Calculated properties

GGA-PBEsol run on Be2C (space group Fm-3m), +0.8% biaxial strain in the (110) plane finished: density = 2.447 g/cm³, mean distance to the nearest neighbour = 1.871 Å, shortest distance from Be to its first shell of neighbours = 1.871 Å, longest distance from Be to its first shell of neighbours = 1.884 Å, strain normal to the (110) plane = -0.166 %; vs measured: unstrained Be2C (Fm-3m): density 2.44 g/cm³ (X-ray)
GGA-PBEsol run on Ce₂Ru₃Pt₃B₄ (space group P6/mmm), uniaxial strain ε = +1.5% along [0001] finished: mean transverse strain = -0.684 %
GGA-PBE run on BaAl₂SnO₆ (space group R3) finished: volume = 11.7 Å³/atom
PET-OMAD-S (machine-learned potential) run on In₂Ga₃Sb₂As₃ (space group Imm2) finished: bulk modulus = 52 GPa
AM05 run on Sr5Mo5Si6 (space group Cm) (remark: doubtful: it includes the strain energy of another functional's geometry) finished: energy of formation = 0.07 eV/atom
SCAN run on In₄Al₂N₃Sb₃ (space group Cm) (remark: doubtful: it includes the strain energy of another functional's geometry) finished: energy of formation = -0.13 eV/atom
GGA-PBE run on In3GaP3As (space group R3m), -1% biaxial strain in the (0001) plane finished: computed band gap = 0.00 eV
GGA-PBEsol run on Ni₄CuAl₃ (space group P4/mmm) finished: energy of formation = -0.53 eV/atom
GGA-PBEsol run on RbCeOSe (space group Pmm2), biaxial ε∥ = +2.4%, (001) plane finished: volume = 30.8 Å³/atom
HSE run on VOBr, nanosheet, fixed TiOBr cell finished: computed band gap = 2.35 eV
PBE+U run on GdNi₄Cd₂ (space group I4/mcm) finished: lattice constant a = 7.432 Å, lattice constant c = 8.431 Å
GGA-PBEsol run on hcp Ni, (11-20)-layered antiferromagnetic order (remark: doubtful) finished: density of states within about 0.4 eV of the Fermi level = 2.301 states/eV per atom
GGA-PBE run on Pb₂NbTiO₆ (space group P4/mmm) (remark: without LO-TO splitting) finished: top optical phonon = 588 cm-1
r²SCAN run on YLuAl₂O₆ (space group I-42m) (remark: without LO-TO splitting) finished: top optical phonon = 811 cm-1
GW (G0W0@PBEsol) run on SnSi₅C₆ (space group P3m1) finished: computed smallest direct gap = 3.248 eV
SevenNet-l3i5 (machine-learned potential) run on SiC (space group P3m1) finished: energy of formation = -0.27 eV/atom; vs measured: SiC (phase not stated): formation enthalpy -15 kcal/mol, or -0.325 eV/atom (298 K)
GGA-PBE run on SrCaFe₂O₆ (space group P4/mmm) finished: net moment = 0.71 μB/atom
PET-MAD-S 1.6 (machine-learned potential) run on GaAl₂N₃ (space group Pm), uniaxial strain ε = +0.5% along [010] finished: volume = 10.8 Å³/atom
SCAN run on ZnSn2GeO4 (space group Cm), at 4 GPa finished: mean electron mass = 1.53 m_e
PET-OMat-S (machine-learned potential) run on WPt₃ (space group I4/mmm), biaxial ε∥ = -1.5%, (001) plane (remark: without LO-TO splitting) finished: top optical phonon = 186 cm-1
HSE run on MnFeP₂Te₆, nanosheet finished: net moment = 0.50 μB/atom
PW91 run on Zr₄Al₃ (space group P6/mmm), biaxially strained by +2.4% in the (0001) plane, cell otherwise fixed finished: density of states within about 0.2 eV of the Fermi level = 0.516 states/eV per atom
GGA-PBEsol run on Hf₂ZrTaSi₄ (space group Pmm2) finished: energy of formation = -0.49 eV/atom
HSE06@PBE run on Mg₅ZnO₆ (space group P31m), strained +2.25% in shear between [11-20] and [0001] finished: computed smallest direct gap = 4.550 eV